Formula & Symmetry & System & Theory & Remark & Result \\
\hline
cubic platinum silicide (PtSi) & P2_13 & - & rSCAN & - & density of states within about 0.2 eV of the Fermi energy 0.204 states/eV per atom \\
monoclinic HfSi3O8 & P2/m & - & HSE06@PBE & - & calculated energy band gap 3.65 eV \\
MnGaSe2I & P2/m & on the lattice of MnGaSe2Br & DFT-PBE & - & density of states within about 0.2 eV of the Fermi energy 0.364 states/eV per atom; spin polarisation near the Fermi level 8.95 %; maximum local spin moment 3.851 μ_B \\
monoclinic titanium orthosilicate (TiSiO4) & P2 & biaxial ε∥ = -1%, (001) plane & DFT-r2SCAN & doubtful & hole eff. mass (directional harmonic avg.) 2.274 m₀ \\